Q: What does DFT (PBE) give for PrCo4B [P6/mmm] (remark: 4f moments left out)?
A: The largest atomic moment is 1.69 μB, the magnetisation is 0.54 T, the size of the spin polarisation at Fermi level is 70 % and the lead of parallel spins over the best other order is 24 meV per magnetic atom.
Measurements on it find a saturation moment per atom of 0.85 μB (CeCo4B type, 4.2 K).

Q: What does DFT (r2SCAN) give for CeGdAu [Pnma]?
A: The largest atomic moment is 7.19 μB, the magnetisation is 0.00 T, the size of the spin polarisation at Fermi level is 0.0 % and the lead of parallel spins over the best other order is -8 meV per magnetic atom.

Q: What does r2SCAN+U give for NiMnRh<sub>2</sub>O<sub>6</sub> [R3]?
A: The largest atomic moment is 3.00 μB, the magnetisation is 0.12 T and the lead of parallel spins over the best other order is -3 meV per magnetic atom.

Task: estimate the DFT (PBE) result for hematite (Fe<sub>2</sub>O<sub>3</sub>).
Answer: largest atomic moment 3.81 μB and magnetisation 2.18 T
Experimentally, Fe2O3 (R-3c) has an ordered moment of 4.9 μB (α, for Fe, 4.2 K) and a saturation magnetisation of 0.00314 T (hematite, weak moment from spin canting).

Task: estimate the DFT (r2SCAN) result for BaMn<sub>2</sub>Cu<sub>2</sub>Sb<sub>3</sub> [P4mm].
Answer: largest atomic moment 4.11 μB, magnetisation 0.00 T, size of the spin polarisation at Fermi level 0.0 % and lead of parallel spins over the best other order -166 meV per magnetic atom

Q: What does r2SCAN+U give for KAgFe4O8 [R3m] (remark: the magnetic order is undecided)?
A: The largest atomic moment is 3.97 μB, the magnetisation is 0.00 T and the lead of parallel spins over the best other order is -37 meV per magnetic atom.

Task: estimate the r2SCAN+U result for K<sub>4</sub>Co<sub>3</sub>FeO<sub>8</sub> [P-4].
Answer: largest atomic moment 3.66 μB, magnetisation 0.05 T and lead of parallel spins over the best other order -305 meV per magnetic atom

Q: What does DFT (r2SCAN) give for MnFeSe<sub>2</sub> [R3m]?
A: The largest atomic moment is 4.22 μB and the magnetisation is 0.00 T.